Calculated properties

formula, space group, functional, result
RbCo2ScBr8, C2/m, DFT-HSE06, theoretical band-gap energy 3.56 eV
CoPt2Zn intermetallic, P4/mmm, DFT-r2SCAN, EFG tensor eigenvalue V_zz for Co -6.22 ×10²¹ V/m²; η of the EFG at Co 0.00; abs(C_Q) for Co 63.1 MHz; highest NQR transition frequency for Co 13.5 MHz; EFG tensor eigenvalue V_zz for Zn -2.18 ×10²¹ V/m²; η of the EFG at Zn 0.00
trirutile-type LiV2F6, -, r2SCAN+U, enthalpy of formation -3.16 eV atom⁻¹
lanthanum yttrium tantalum oxide (La2YTaO7), Cmcm, DFT-r2SCAN, "B/G 1.98; compressional wave velocity 6.09 km s⁻¹; shear wave velocity 3.34 km s⁻¹; Debye-averaged speed of sound 3.73 km s⁻¹; Debye temp. 454 K; κ_L,min 1.2 W m⁻¹ K⁻¹"
erbium nickel arsenide (Er2NiAs2), P6_3/mmc, DFT-r2SCAN, L* (CIELAB colour) 70; color coordinate a* -2; color parameter b* 2; CIELAB chroma C* 3
Sc6SiBi2, P-62m, DFT-r2SCAN, unscreened intraband plasma energy 1.57 eV; lowest plasmon excitation energy 15.01 eV; solar energy absorption of an opaque layer 55 %; T_vis of a 10 nm film 35 %; width of the photon-energy range with hyperbolic dispersion 0.00 eV; average interband ε₂ between 800 and 2500 nm 21
Ti3Zn intermetallic, I4/mmm, DFT-r2SCAN, logarithmic volume derivative of the magnetic moment 5.56; K 104 GPa
zirconium fluoride (ZrF4), P2_1/c, DFT-r2SCAN, "B/G 2.41; compressional wave velocity 5.86 km s⁻¹; shear wave velocity 3.03 km s⁻¹; Debye-averaged speed of sound 3.39 km s⁻¹; Debye temp. 441 K; κ_L,min 1.3 W m⁻¹ K⁻¹"
titanium niobium silicide (Ti3Nb3Si4), Amm2, DFT-r2SCAN, L* (CIELAB colour) 75; color coordinate a* 3; color parameter b* 2; CIELAB chroma C* 4
BaC4O4, I4/mcm, DFT-r2SCAN, r²SCAN energy gap without spin-orbit interaction 3.04 eV
barium strontium silver antimonide (BaSrAgSb), F-43m, DFT-HSE06, theoretical band-gap energy 0.38 eV
MgHg3Cl8, R-3m, r2SCAN+rVV10 shifted to the HSE06 gap, "direct optical absorption onset E_onset at 1 μm⁻¹ 3.99 eV; theoretical absorption threshold measured from the band-gap energy 0.59 eV; direct optical absorption onset E_onset at 10 μm⁻¹ 4.54 eV; direct-transition absorption coefficient α(589 nm) 0.00 per μm; ideal solar cell efficiency η (thickness L = 0.5 μm, direct absorption) 0.2 %"